1. intermetallic Zr3Pd4 [#148], r2SCAN-optimized geometry: DFT-r2SCAN areal ballistic conductance for transport normal to the (0001) plane 0.437 ×10¹⁵ S/m², areal ballistic conductance for transport normal to the (10-10) plane 0.306 ×10¹⁵ S/m², areal ballistic conductance for transport normal to the (11-20) plane 0.304 ×10¹⁵ S/m², areal ballistic conductance for transport normal to the (10-11) plane 0.416 ×10¹⁵ S/m²
2. HfOsSi [P-62m], r2SCAN structure: DFT-HSE06 areal ballistic conductance for transport normal to the (0001) plane 0.786 ×10¹⁵ S/m², areal ballistic conductance for transport normal to the (10-10) plane 0.234 ×10¹⁵ S/m², areal ballistic conductance for transport normal to the (11-20) plane 0.233 ×10¹⁵ S/m², areal ballistic conductance for transport normal to the (10-11) plane 0.686 ×10¹⁵ S/m²
3. Sc3SnC (scandium tin carbide) [#221], r2SCAN-optimized geometry: LAK areal ballistic conductance for transport normal to the (001) plane 0.405 ×10¹⁵ S/m², areal ballistic conductance for transport normal to the (110) plane 0.359 ×10¹⁵ S/m², areal ballistic conductance for transport normal to the (111) plane 0.360 ×10¹⁵ S/m²
4. HfSn2 [P6222], r2SCAN structure: r2SCAN with spin–orbit coupling areal ballistic conductance for transport normal to the (0001) plane 0.404 ×10¹⁵ S/m², areal ballistic conductance for transport normal to the (10-10) plane 0.477 ×10¹⁵ S/m², areal ballistic conductance for transport normal to the (11-20) plane 0.481 ×10¹⁵ S/m², areal ballistic conductance for transport normal to the (10-11) plane 0.460 ×10¹⁵ S/m²
5. CrB-type VB, r2SCAN-relaxed structure, c < a < b: LAK areal ballistic conductance for transport normal to the (001) plane 0.597 ×10¹⁵ S/m², areal ballistic conductance for transport normal to the (100) plane 0.463 ×10¹⁵ S/m², areal ballistic conductance for transport normal to the (010) plane 0.586 ×10¹⁵ S/m², areal ballistic conductance for transport normal to the (110) plane 0.481 ×10¹⁵ S/m², areal ballistic conductance for transport normal to the (101) plane 0.528 ×10¹⁵ S/m², areal ballistic conductance for transport normal to the (011) plane 0.597 ×10¹⁵ S/m²
6. alpha-Pt2Si: RPBE (remark: not checked against measurements) areal ballistic conductance for transport normal to the (001) plane 0.956 ×10¹⁵ S/m², areal ballistic conductance for transport normal to the (100) plane 0.489 ×10¹⁵ S/m², areal ballistic conductance for transport normal to the (110) plane 0.536 ×10¹⁵ S/m², areal ballistic conductance for transport normal to the (101) plane 0.677 ×10¹⁵ S/m², areal ballistic conductance for transport normal to the (111) plane 0.611 ×10¹⁵ S/m², ballistic conductance per area, mean over all planes 0.674 ×10¹⁵ S/m²
7. PtTe (platinum telluride) [#166], r2SCAN-optimized geometry: LAK (remark: without dispersion, so weakly bound layers or chains may lie too far apart) areal ballistic conductance for transport normal to the (0001) plane 0.476 ×10¹⁵ S/m², areal ballistic conductance for transport normal to the (10-10) plane 0.673 ×10¹⁵ S/m², areal ballistic conductance for transport normal to the (11-20) plane 0.672 ×10¹⁵ S/m², areal ballistic conductance for transport normal to the (10-11) plane 0.668 ×10¹⁵ S/m²
8. YCo2Si2 (yttrium cobalt silicide) [#139]: DFT-PBEsol (remark: not checked against measurements) areal ballistic conductance for transport normal to the (001) plane 0.611 ×10¹⁵ S/m², areal ballistic conductance for transport normal to the (100) plane 0.488 ×10¹⁵ S/m², areal ballistic conductance for transport normal to the (110) plane 0.481 ×10¹⁵ S/m², areal ballistic conductance for transport normal to the (101) plane 0.517 ×10¹⁵ S/m², areal ballistic conductance for transport normal to the (111) plane 0.504 ×10¹⁵ S/m², ballistic conductance per area, mean over all planes 0.544 ×10¹⁵ S/m²
9. intermetallic YCoIn5 [#123], r2SCAN-optimized geometry: DFT-PBEsol areal ballistic conductance for transport normal to the (001) plane 0.327 ×10¹⁵ S/m², areal ballistic conductance for transport normal to the (100) plane 0.414 ×10¹⁵ S/m², areal ballistic conductance for transport normal to the (110) plane 0.453 ×10¹⁵ S/m², areal ballistic conductance for transport normal to the (101) plane 0.413 ×10¹⁵ S/m², areal ballistic conductance for transport normal to the (111) plane 0.435 ×10¹⁵ S/m²
10. La3AlC [Pm-3m], r2SCAN structure: DFT-PBEsol areal ballistic conductance for transport normal to the (001) plane 0.327 ×10¹⁵ S/m², areal ballistic conductance for transport normal to the (110) plane 0.328 ×10¹⁵ S/m², areal ballistic conductance for transport normal to the (111) plane 0.336 ×10¹⁵ S/m²
11. beta-ZrSi [#63], r2SCAN-relaxed structure, c < a < b: r2SCAN with spin–orbit coupling areal ballistic conductance for transport normal to the (001) plane 0.340 ×10¹⁵ S/m², areal ballistic conductance for transport normal to the (100) plane 0.300 ×10¹⁵ S/m², areal ballistic conductance for transport normal to the (010) plane 0.293 ×10¹⁵ S/m², areal ballistic conductance for transport normal to the (110) plane 0.305 ×10¹⁵ S/m², areal ballistic conductance for transport normal to the (101) plane 0.300 ×10¹⁵ S/m², areal ballistic conductance for transport normal to the (011) plane 0.343 ×10¹⁵ S/m²
12. La2Al2I (lanthanum aluminum iodide) [#194], r2SCAN-optimized geometry: DFT-r2SCAN (remark: without dispersion, so weakly bound layers or chains may lie too far apart) areal ballistic conductance for transport normal to the (0001) plane 0.0905 ×10¹⁵ S/m², areal ballistic conductance for transport normal to the (10-10) plane 0.297 ×10¹⁵ S/m², areal ballistic conductance for transport normal to the (11-20) plane 0.303 ×10¹⁵ S/m², areal ballistic conductance for transport normal to the (10-11) plane 0.291 ×10¹⁵ S/m²
13. Rh6Sn4B [P63/mmc], r2SCAN structure: DFT-HSE06 areal ballistic conductance for transport normal to the (0001) plane 0.298 ×10¹⁵ S/m², areal ballistic conductance for transport normal to the (10-10) plane 0.173 ×10¹⁵ S/m², areal ballistic conductance for transport normal to the (11-20) plane 0.173 ×10¹⁵ S/m², areal ballistic conductance for transport normal to the (10-11) plane 0.186 ×10¹⁵ S/m²
14. C54 TiSi2 [Fddd], with a the shortest axis and c the longest: r2SCAN with spin–orbit coupling (remark: not checked against measurements) areal ballistic conductance for transport normal to the (001) plane 0.532 ×10¹⁵ S/m², areal ballistic conductance for transport normal to the (100) plane 0.672 ×10¹⁵ S/m², areal ballistic conductance for transport normal to the (010) plane 0.592 ×10¹⁵ S/m², areal ballistic conductance for transport normal to the (110) plane 0.656 ×10¹⁵ S/m², areal ballistic conductance for transport normal to the (101) plane 0.644 ×10¹⁵ S/m², areal ballistic conductance for transport normal to the (011) plane 0.610 ×10¹⁵ S/m²
15. YIr2Si2 (yttrium iridium silicide) [#129], r2SCAN-optimized geometry: LAK areal ballistic conductance for transport normal to the (001) plane 0.230 ×10¹⁵ S/m², areal ballistic conductance for transport normal to the (100) plane 0.563 ×10¹⁵ S/m², areal ballistic conductance for transport normal to the (110) plane 0.559 ×10¹⁵ S/m², areal ballistic conductance for transport normal to the (101) plane 0.535 ×10¹⁵ S/m², areal ballistic conductance for transport normal to the (111) plane 0.541 ×10¹⁵ S/m²
16. intermetallic ZrBi2 [#58], r2SCAN-relaxed structure, c < a < b: DFT-PBEsol (remark: without dispersion, so weakly bound layers or chains may lie too far apart) areal ballistic conductance for transport normal to the (001) plane 0.106 ×10¹⁵ S/m², areal ballistic conductance for transport normal to the (100) plane 0.0701 ×10¹⁵ S/m², areal ballistic conductance for transport normal to the (010) plane 0.120 ×10¹⁵ S/m², areal ballistic conductance for transport normal to the (110) plane 0.0878 ×10¹⁵ S/m², areal ballistic conductance for transport normal to the (101) plane 0.102 ×10¹⁵ S/m², areal ballistic conductance for transport normal to the (011) plane 0.107 ×10¹⁵ S/m²